| Formula | Symmetry | System | Method | Remark | Result |
|---|---|---|---|---|---|
| Ti3Mo3Al2C4 | P3m1 | Fe substituting for Mo (site 3 of 3), 1 in 12 | DFT (PBE) | - | substitution energy 0.79 eV |
| Ti2SiGe | C2/m | neutral Ge vacancy, 28-atom cell | DFT (PBEsol) | - | average DOS within approximately ±0.4 eV of the Fermi level 0.716 states/eV per atom |
| hexagonal FeSb | P6_3/mmc, No. 194 | (10-10) facet, film thickness 13.7 Å | DFT (PBE) | - | average DOS within approximately ±0.2 eV of the Fermi level 1.123 states/eV per atom; spin polarization P close to the Fermi level -57.69 %; largest atomic spin magnetic moment 1.883 μB |
| cubic Ba2Si | Fm-3m, No. 225 | - | PET-OMat-S (machine-learned potential) | - | volume per atom 43.3 Å^3/atom |
| YAl2N3 | P-3m1 | (10-10) surface, 13.4 Å film | DFT (PBE) | - | VBM depth below vacuum 2.19 eV |
| orthorhombic WCSe | Pmn2_1, No. 31 | - | DFT (LDA) | doubtful: it includes the strain energy of another functional's geometry | enthalpy of formation 0.45 eV per atom |
| GeCrTe3 | - | Sb-on-Ge substitution (Sb_Ge) in a sheet, substitution level 1/6 | HSE03 | doubtful | electron affinity 4.95 eV |
| InAlCTe | R3m | - | revTPSS | - | directional harmonic mean hole mass ⟨1/m_h*⟩⁻¹ 0.154 m0 |
| HfTaSe4 | P2/m | - | optB86b-vdW | - | average DOS within approximately ±0.2 eV of the Fermi level 0.350 states/eV per atom |
| AlCu | C2/m | - | DFT (r2SCAN) | - | average DOS within approximately ±0.2 eV of the Fermi level 0.303 states/eV per atom |
| HfWO4 | Cmmm | - | WC | - | average DOS within approximately ±0.4 eV of the Fermi level 0.637 states/eV per atom |
| alpha-PbO2-type GeO2 | - | (001) facet, film thickness 4.8 Å | DFT (PBE) | - | VBM depth below vacuum 8.51 eV |